DFT results

Formula & Symmetry & Case & observed & Method & Remark & net magnetic moment μ [μ_B/atom] \\
\hline
CrLaKO$_4$ & I4mm & - & - & DFT-PBEsol & - & 0.29 \\
half-Heusler NiTmSb & - & - & - & DFT-PBEsol & - & 0.57 \\
TiCuAg$_2$ & P4/mmm & P = 16 GPa & - & DFT-PBE & - & 0.43 \\
NbVBa$_2$O$_6$ & P4/mmm & - & - & DFT (r2SCAN) & - & 0.18 \\
Fe$_2$La & Fd$\bar{3}$m & moments aligned ferromagnetically & - & DFT (LDA) & - & 1.03 \\
V$_2$MnBa$_2$O$_9$ & P2$_1$ & - & - & DFT (r2SCAN) & - & 0.21 \\
NiCoFeMn & Pmmm & - & NiCoFeMn (fcc, Fm-3m): saturation moment per atom = 0.19 μB (as-cast, not at 0 K) & DFT-PBEsol & - & 2.17 \\
D03 GaFe$_3$ & - & - & - & RPBE & - & 1.69 \\
SnMn$_2$NaF$_9$ & C2/c & - & - & DFT (r2SCAN) & - & 0.62 \\
CuZn$_4$MgO$_6$ & P3m1 & - & - & RPBE & - & 0.04 \\
Cr$_2$As & P4/nmm & (001) in-plane biaxial strain of -2% & - & DFT (r2SCAN) & doubtful & 0.00 \\
CuMnO2 & P-1 & - & - & vdW-DF-cx & - & 0.00 \\